First-principles data

When Y$_{5}$Ga$_{3}$Ge in Cm, #8 is calculated with MACE-MPA-0 (machine-learned potential), the transverse acoustic velocity v$_{T}$ in polycrystalline form is 2.669 km s⁻¹ and the Debye temperature from elastic wave velocities is 302.7 K. When La$_{4}$PtNi$_{3}$ in Pmm2, #25 is calculated with GGA-PBEsol, the transverse acoustic velocity v$_{T}$ in polycrystalline form is 1.479 km s⁻¹ and the Debye temperature from elastic wave velocities is 176.2 K. We ran SevenNet-l3i5 (machine-learned potential) on ordered Zr$_{0.5}$Ti$_{2.5}$GaC in Amm2, #38 and found that its transverse acoustic velocity v$_{T}$ in polycrystalline form is 3.035 km s⁻¹ and its Debye temperature from elastic wave velocities is 411.3 K. We ran PET-OMat-S (machine-learned potential) on ordered BaLaSb$_{0.75}$As$_{0.25}$ in Amm2, #38 and found that its transverse acoustic velocity v$_{T}$ in polycrystalline form is 1.643 km s⁻¹ and its Debye temperature from elastic wave velocities is 162.5 K. When Zr$_{2}$Cu$_{3}$AgSi$_{4}$ in C222, #21 is calculated with PET-OMAD-S (machine-learned potential), the transverse acoustic velocity v$_{T}$ in polycrystalline form is 2.916 km s⁻¹ and the Debye temperature from elastic wave velocities is 397.2 K. When Ba$_{2}$SiO$_{2}$S$_{2}$ in P2$_{1}$/m, #11 is calculated with GGA-PBEsol, the transverse acoustic velocity v$_{T}$ in polycrystalline form is 2.272 km s⁻¹ and the Debye temperature from elastic wave velocities is 271.9 K. We ran SevenNet-0 (machine-learned potential) on Si$_{6}$CSn$_{3}$Ge$_{2}$ in C2, #5 and found that its transverse acoustic velocity v$_{T}$ in polycrystalline form is 2.308 km s⁻¹ and its Debye temperature from elastic wave velocities is 277.0 K. We ran MACE-MPA-0 (machine-learned potential) on TaMoRuCo$_{4}$Rh in Amm2, #38 and found that its transverse acoustic velocity v$_{T}$ in polycrystalline form is 3.018 km s⁻¹ and its Debye temperature from elastic wave velocities is 429.0 K. When BaSr$_{5}$S$_{2}$Te$_{2}$Se$_{2}$ in Pm, #6 is calculated with r²SCAN, the transverse acoustic velocity v$_{T}$ in polycrystalline form is 2.453 km s⁻¹ and the Debye temperature from elastic wave velocities is 252.2 K. When La$_{4}$Ir$_{4}$ZnPd$_{3}$ in P2/m, #10 is calculated with PET-OMAD-S (machine-learned potential), the transverse acoustic velocity v$_{T}$ in polycrystalline form is 1.776 km s⁻¹ and the Debye temperature from elastic wave velocities is 223.8 K. When ordered Mg$_{1.75}$Cd$_{0.25}$Si in P$\bar{4}$3m, #215 is calculated with PET-OMAD-S (machine-learned potential), the transverse acoustic velocity v$_{T}$ in polycrystalline form is 3.829 km s⁻¹ and the Debye temperature from elastic wave velocities is 456.6 K. We ran SevenNet-l3i5 (machine-learned potential) on ordered Ni$_{3}$In$_{0.5}$Al$_{0.25}$Ga$_{0.25}$ in I4/mmm, #139 and found that its transverse acoustic velocity v$_{T}$ in polycrystalline form is 2.578 km s⁻¹ and its Debye temperature from elastic wave velocities is 374.8 K.